DFT results

GaPO$_4$ (framework type CAN) at T = 333 K and p = 8 bar, 10% CF4 in N2, emptied to 0.02 bar by VASP (rev-vdW-DF2) -> working capacity 0.441 mmol/g
STF-type SiO2 at 308 K and 2 bar, 10% CF4 in N2, emptied to 0.02 bar by VASP (PBE-D3) -> working capacity 0.186 mmol/g, share released 71.4 %
CAN-type AlPO4 at 330 K and 1.7 bar, 20% Xe in Kr, emptied to 0.02 bar by our DFT code (PBE-D4) -> working capacity 0.303 mmol/g